Formula  Case  Theory  Au 5d AO contribution to the excess-electron MO (optimized anion) [%]  F 2p AO contribution to the excess-electron MO (optimized anion) [%]  Au 6s AO contribution to the excess-electron MO (optimized anion) [%]  rms radius of the anion orbital holding the extra electron after geometry relaxation [angstrom]
gaseous AuF3  name: gold trifluoride  ωB97M-V//ωB97X-D3(BJ)  41  41  13  1.6